First-principles data

BeZnSi2P4 [I-4] / r²SCAN with spin–orbit coupling / undoped carriers of each sign (900 K) 9.8e+15 per cm³
half-Heusler ScAuSn [F-43m] / r²SCAN / electronic permittivity 18.2 / ionic permittivity 1.65 / refractive index 4.27 / birefringence 0.000 / reflectance below the gap 0.385 / electronic polarisability 13.7 Å³ per formula unit
MgZn4Te5 [P3m1] / r²SCAN+rVV10 and r²SCAN (remark: signs depend on the cell's orientation) / piezoelectric stress coefficient (e15) -0.05 C/m² / piezoelectric stress coefficient (e22) 0.05 C/m² / piezoelectric stress coefficient (e31) -0.04 C/m² / piezoelectric stress coefficient (e33) -0.04 C/m²
InGeSe3 [P-31m], holes / HSE06 with spin–orbit coupling / highest power factor over relaxation time (300 K) 15 ×10¹⁰ W/(m K² s) / highest power factor over relaxation time (600 K) 33 ×10¹⁰ W/(m K² s) / highest power factor over relaxation time (900 K) 47 ×10¹⁰ W/(m K² s)
SiSeS [Ima2] / r²SCAN+rVV10 and r²SCAN / largest longitudinal e 0.02 C/m² / size of hydrostatic d 0.6 pC/N / largest thickness coupling k2 0.1 % / largest shear thickness coupling k2 0.2 % / largest clamped film e31f 0.03 C/m² / largest harvesting figure 0.02 GPa
zirconium molybdate [C2/m] / r²SCAN+rVV10 / highest phonon frequency 1007 cm-1 / mean phonon frequency 385 cm-1 / Debye temperature of the mean phonon frequency 739 K / widest phonon gap 281 cm-1 / zero point energy 71.6 meV/atom / isochoric specific heat at 298 K 0.494 J/(g K)
BiGaCr2S6 [P2_1/m], T/K = 600 / r²SCAN / lattice thermal conductivity within one 100 nm grain (a) 0.78 W/(m K) / lattice thermal conductivity within one 100 nm grain (b) 5.5 W/(m K) / lattice thermal conductivity within one 100 nm grain (c) 1.1 W/(m K)
Cs2GeSe4 [C2/m], conduction electrons / r²SCAN with spin–orbit coupling / highest power factor over relaxation time (300 K) 11 ×10¹⁰ W/(m K² s) / highest power factor over relaxation time (600 K) 14 ×10¹⁰ W/(m K² s) / highest power factor over relaxation time (900 K) 16 ×10¹⁰ W/(m K² s)
AgBS2 [R3c] / r²SCAN / strongest infrared line 854 cm-1 / strongest infrared line's intensity 584 km/mol / total infrared intensity 1335 km/mol / highest polar longitudinal frequency 970 cm-1
NiInCr4S8 [F-43m], T/K = 300 / r²SCAN / median free path (heat carriers) 110 nm / median speed (heat carriers) 2.9 km/s / median lifetime (heat carriers) 30 ps
Ti3SnO7 [P2_1/m] / r²SCAN / volume 12 Å³ per atom
Ni2In-type calcium hydride, p-type conduction / r²SCAN with spin–orbit coupling / Seebeck coefficient at 300 K (doping 1e+18 per cm³) 393 μV/K / Seebeck coefficient at 300 K (doping 1e+19 per cm³) 201 μV/K / Seebeck coefficient at 300 K (doping 1e+20 per cm³) 57 μV/K
ZnBeTe2 [Pmn2_1], T/K = 600 / r²SCAN+rVV10 / lattice thermal conductivity within one 100 nm grain (a) 5.0 W/(m K) / lattice thermal conductivity within one 100 nm grain (b) 3.5 W/(m K) / lattice thermal conductivity within one 100 nm grain (c) 3.7 W/(m K)
MgPtO3 [R3c], T/K = 300 / r²SCAN / frequency below which heat is carried (50%) 79 cm-1 / frequency below which heat is carried (90%) 159 cm-1
Ba2LaRuO6 [C2/m], T/K = 300 / r²SCAN / median free path (heat carriers) 2.4 nm / median speed (heat carriers) 2.0 km/s / median lifetime (heat carriers) 1.4 ps
Ba2NCl [R-3m], p-type conduction / r²SCAN with spin–orbit coupling (remark: The undoped crystal's own electrons and holes change the coefficient by 10 μV/K or more up to 10¹⁸ per cm³ at 900 K, and the second set's often at heavier doping and lower temperature too. Those values hang on the gap, and on giving electrons and holes the same relaxation time. r2SCAN usually makes a gap too narrow. HSE06 gives these bands a gap of 1.88 eV) / Seebeck coefficient at 300 K (doping 1e+18 per cm³) 700 μV/K / Seebeck coefficient at 300 K (doping 1e+19 per cm³) 501 μV/K / Seebeck coefficient at 300 K (doping 1e+20 per cm³) 306 μV/K / Seebeck coefficient at 300 K (doping 1e+21 per cm³) 129 μV/K
Ag3PtF7 [Cm] / r²SCAN / largest Pockels coefficient 7.16 pm/V / largest n3r 50.5 pm/V / largest n3r over the permittivity along the field 7.45 pm/V
Sr5Nb5O17 [Pnnm] / r²SCAN / nearest neighbours (Nb–O) 1.83 Å / nearest neighbours (Sr–O) 2.46 Å
MgGaF5 [P2_12_12_1], T/K = 300 / r²SCAN / lattice thermal conductivity within one 100 nm grain (a) 3.6 W/(m K) / lattice thermal conductivity within one 100 nm grain (b) 3.7 W/(m K) / lattice thermal conductivity within one 100 nm grain (c) 2.1 W/(m K)
CaTi2O4-type magnesium chromite, T/K = 300 / r²SCAN+U / frequency below which heat is carried in 100 nm grains (50%) 148 cm-1 / frequency below which heat is carried in 100 nm grains (90%) 333 cm-1
Mg5MnS6 [C2/m] / r²SCAN and HSE06 / strongest infrared line 234 cm-1 / strongest infrared line's intensity 1594 km/mol / total infrared intensity 6689 km/mol / highest polar longitudinal frequency 397 cm-1
sodalite-type Sr4Al6O12S / r²SCAN (remark: signs depend on the cell's orientation) / piezoelectric strain coefficient (d14) 16.8 pC/N
ThCN [C2/m] / r²SCAN / mean on site force constant (Th) 267 N/m / mean on site force constant (C) 460 N/m / mean on site force constant (N) 176 N/m
Sr4Bi3 [I-43d] / r²SCAN / electron phonon coupling lambda 0.46 / three lowest branches share of lambda 23 % / superconducting temperature 0.31 K / superconducting temperature anisotropic 0.31 K / superconducting temperature by McMillan's formula 0.36 K / superconducting temperature by Allen and Dynes formula 0.37 K